HSE06 on r2SCAN geometries run on amorphous InGaZnO4 (cooled at 3 K/ps), O atom (bonded to 2 In and 1 Ga; 3.08 Å from the defect) at an O vacancy (charge +2; the missing O was bonded to 3 Ga; nearest metals Ga at 1.7 Å, Ga at 2.1 Å, Ga at 2.7 Å, Ga at 2.7 Å and In at 3.3 Å) (remark: such values missed their lab check; a learned potential made the glass; includes a lasting rearrangement of the glass) finished: ¹⁷O QCC (C_Q) = -5.69 MHz